First-principles data

Q: What does r2SCAN+rVV10 give for a (11-20)-oriented surface of MnSrF6 [R-3m] (d_slab = 10.7 Å)?
A: The surface energy per unit area is 0.40 J/m².

Q: What does PBEsol give for the (11-20) surface of Ta4Al2CN [P-3m1] (4.5 Å film)?
A: The surface energy per unit area is 2.69 J/m².

Q: What does PBEsol give for the (110) surface of SrAg3Ga2 [C2/m] (8.2 Å film)?
A: The surface energy per unit area is 0.97 J/m².

Q: What does PBEsol+U give for a (0001)-oriented surface of 1T-NiLi2O2 (d_slab = 14.8 Å)?
A: The surface energy per unit area is 0.56 J/m².

Task: estimate the HSE06 result for a (100)-oriented surface of ZnHg2STe2 [I-4m2] (d_slab = 10.9 Å) (remark: doubtful: it includes the strain energy of another functional's geometry).
Answer: surface energy per unit area 0.18 J/m²

Task: estimate the HSE06 result for a (100)-oriented surface of CuGe2P3 [Imm2] (d_slab = 7.6 Å) (remark: doubtful: it includes the strain energy of another functional's geometry).
Answer: surface energy per unit area 0.80 J/m²

Task: estimate the optB88-vdW result for a (100)-oriented surface of AuTaHf [P4/nmm] (d_slab = 5.1 Å) (remark: doubtful: it includes the strain energy of another functional's geometry).
Answer: surface energy per unit area 2.26 J/m²

Q: What does r2SCAN give for a (110)-oriented surface of CuNiLaCa [Amm2] (d_slab = 8.5 Å)?
A: The surface energy per unit area is 0.83 J/m².